DFT results

Formula	Case	Functional	Remark	Result
otherwise H-covered Si(001)-2×1	band of the antisymmetric Si-H stretch of SiH3 bonded to Si (2 modes per cell) at the reacting site after the step Si2H6(g) → Si2H5* + H* (at the two atoms of one dimer (bare Si and bare Si)), 2.4 nm² cell	r²SCAN+rVV10	not checked against measurements; this method's intensities are noisy on Si and Ge, and weak ones by twofold or more; the product may have lower forms	IIR per cell (E ⊥ surface) 72 km/mol
OH-terminated α-cristobalite SiO₂(101) with 4.9 single Si-OH groups per nm²	band of the bend of OH bonded to Si (mixed with the motion of the slab's own bonds; Si-O stretch of OH bonded to Si; 2 modes per cell) at the reacting site before the step O-H* + InMe3 → O-InMe2* + CH4, 1.6 nm² cell	DFT (PBEsol)	not checked against measurements; rough, from few k-points	in-plane IR intensity per cell (x + y) 110 km/mol